Calculated properties

Ca$_2$YMgO (P4/mmm) by DFT-r2SCAN -> average interband ε₂ between 800 and 2500 nm 16
Nb3N2 (R-3c) by DFT-r2SCAN -> average interband ε₂ between 800 and 2500 nm 31
La2MgAl (Fm-3m) by DFT-r2SCAN -> average interband ε₂ between 800 and 2500 nm 36
TiNbAs (Pnma) by DFT-r2SCAN -> average interband ε₂ between 800 and 2500 nm 37
ScRh2B2 (I4/mmm) by DFT-r2SCAN -> average interband ε₂ between 800 and 2500 nm 23
HfZr (Pmma) by DFT-r2SCAN -> average interband ε₂ between 800 and 2500 nm 37
Ta$_2$BP (P6$_3$/mmc) by DFT-r2SCAN -> average interband ε₂ between 800 and 2500 nm 33
Gd$_2$CoSi$_2$ (C2/m) by DFT-r2SCAN -> average interband ε₂ between 800 and 2500 nm 23
AgAu$_4$In (Cmmm) by DFT-r2SCAN -> average interband ε₂ between 800 and 2500 nm 23
Ca$_2$NiGa$_7$ (P$\bar{4}$m2) by DFT-r2SCAN -> average interband ε₂ between 800 and 2500 nm 26
ScZrSb (I4/mmm) by DFT-r2SCAN -> average interband ε₂ between 800 and 2500 nm 29
Sr$_4$AlSb$_4$ (P4$_2$/nmc) by r²SCAN+rVV10 -> average interband ε₂ between 800 and 2500 nm 5.3
LaMgGa3 (Cmcm) by DFT-r2SCAN -> average interband ε₂ between 800 and 2500 nm 22
Pd$_4$Au$_4$In (I4/mmm) by DFT-r2SCAN -> average interband ε₂ between 800 and 2500 nm 17
Pd9AuZn2 (P4/mmm) by DFT-r2SCAN -> average interband ε₂ between 800 and 2500 nm 46
MgHfPt (Pnma) by DFT-r2SCAN -> average interband ε₂ between 800 and 2500 nm 32